Cr2AgS4 (space group C2/m) / PBEsol / density of states within about 0.2 eV of the Fermi level 0.397 states/eV per atom / spin polarisation near the Fermi level 90.84 % / shear modulus (Hill average) 18.76 GPa / Young's modulus (Hill average) 51.54 GPa / largest spin moment on one atom 2.463 μB / Poisson's ratio (Hill average) 0.374
CaScNi2Al4 (space group Amm2) / HISS / density of states within about 0.2 eV of the Fermi level 0.369 states/eV per atom
LaYAgCu (space group P4mm), (110) facet, d_slab = 7.5 Å / PBEsol / density of states within about 0.2 eV of the Fermi level 0.979 states/eV per atom
CaPdGe (space group P21/c), (010) facet, d_slab = 5.7 Å / LDA / density of states within about 0.2 eV of the Fermi level 0.654 states/eV per atom
Sc5MoN6 (space group C2/m), (010) facet, d_slab = 4.7 Å / r2SCAN / density of states within about 0.2 eV of the Fermi level 0.500 states/eV per atom
YPt2Cu (space group I4/mmm), (100) facet, d_slab = 4.1 Å / r2SCAN / density of states within about 0.2 eV of the Fermi level 0.481 states/eV per atom
Fe7Co2 (space group P-3m1), (0001) facet, d_slab = 21.8 Å / r2SCAN / density of states within about 0.2 eV of the Fermi level 0.472 states/eV per atom / spin polarisation near the Fermi level -39.55 % / largest spin moment on one atom 3.063 μB
MgSc4Al5 (space group P4/mmm), (110) facet, d_slab = 6.7 Å / PBEsol / density of states within about 0.2 eV of the Fermi level 0.807 states/eV per atom